First-principles data

1. VRu₃Si₂ (113) surface (P4/nmm): r2SCAN meta-GGA γ_surf 2.0 J/m2
2. Co₈Ni₃Pt₅ (112) surface (P4/mmm): r2SCAN meta-GGA γ_surf 2.1 J/m2
3. GaVO₂ (0001) surface (R3̄m): r2SCAN meta-GGA γ_surf 0.5 J/m2
4. NaCrSe₂ (101̄7) surface (R3̄m): r2SCAN meta-GGA γ_surf 0.5 J/m2